We ran LDA on the (110) face of CuAg9 [Pmmm, orthorhombic] (thickness t = 6.9 Å) (remark: doubtful) and found that its density of states within about 0.2 eV of the Fermi level is 0.249 states/eV per atom.
We ran r2SCAN+rVV10 on Al2Ni2PtRu [P4mm, tetragonal] and found that its density of states within about 0.2 eV of the Fermi level is 0.825 states/eV per atom.
When the (10-11) face of La2Sr [P-3m1, trigonal] (thickness t = 15.5 Å) is calculated with r²SCAN, the density of states within about 0.2 eV of the Fermi level is 1.548 states/eV per atom.
We ran HISS on PdMg2 [I4/mcm, tetragonal] (remark: doubtful) and found that its density of states within about 0.2 eV of the Fermi level is 0.211 states/eV per atom.
We ran PBEsol on a slab model of the (100) surface of Al2PdTi3 (t_film ≈ 10 Å, surface ∥ parent {110}_tet, Ga replacing the outermost Al) and found that its density of states within about 0.2 eV of the Fermi level is 1.004 states/eV per atom, its spin polarisation near the Fermi level is -3.44 % and its largest spin moment on one atom is 0.708 μB.
We ran vdW-DF2 on the (10-10) face of RhIrTa [P6_3/mmc, hexagonal] (thickness t = 7.6 Å) and found that its density of states within about 0.2 eV of the Fermi level is 0.735 states/eV per atom.
When Fe4Pt3Ni [P4/mmm] is calculated with r²SCAN, the density of states within about 0.2 eV of the Fermi level is 0.676 states/eV per atom, the spin polarisation near the Fermi level is -59.83 %, the shear modulus (Hill average) is 83.55 GPa, the Young's modulus (Hill average) is 221.1 GPa, the elastic constant C11 is 365.7 GPa and the elastic constant C12 is 93.63 GPa.
When the (0001) face of Fe3Mn [P6_3/mmc, hexagonal] (thickness t = 7.8 Å) is calculated with HSE06, the density of states within about 0.2 eV of the Fermi level is 0.481 states/eV per atom, the spin polarisation near the Fermi level is -56.19 % and the largest spin moment on one atom is 4.255 μB.
We ran PBEsol on the (11-20) surface of Zr3TaC2N2 [R-3m] (6.4 Å film) (remark: doubtful) and found that its density of states within about 0.2 eV of the Fermi level is 0.408 states/eV per atom.
When the (10-10) face of ZnCuY [P-62m, hexagonal] (thickness t = 12.2 Å) is calculated with HSE06 (remark: doubtful), the density of states within about 0.2 eV of the Fermi level is 0.739 states/eV per atom.
We ran HSE06 on the (100) face of PtBaGe3 [I4mm, tetragonal] (thickness t = 9.1 Å) (remark: doubtful) and found that its density of states within about 0.2 eV of the Fermi level is 0.307 states/eV per atom.
When the (101) face of CuAg4Mg5 [P4/mmm, tetragonal] (thickness t = 12.6 Å) is calculated with HSE06 (remark: doubtful), the density of states within about 0.2 eV of the Fermi level is 0.267 states/eV per atom.
When the (100) face of ordered PdGe0.5Si0.5 [P2_1, monoclinic] (thickness t = 14.8 Å) is calculated with HSE06, the density of states within about 0.2 eV of the Fermi level is 0.262 states/eV per atom.
When the (0001) surface of Ru [R-3m] (10.7 Å film) is calculated with optB86b-vdW, the density of states within about 0.2 eV of the Fermi level is 1.100 states/eV per atom.
When the (110) face of In3PdSc4 [P4/mmm, tetragonal] (thickness t = 9.3 Å) is calculated with r2SCAN+D3(BJ), the density of states within about 0.2 eV of the Fermi level is 0.726 states/eV per atom.
We ran r²SCAN on the (11-20) face of Cu4Ag2Ni [R3m, rhombohedral] (thickness t = 5.3 Å) and found that its density of states within about 0.2 eV of the Fermi level is 0.442 states/eV per atom, its spin polarisation near the Fermi level is -19.17 % and its largest spin moment on one atom is 0.728 μB.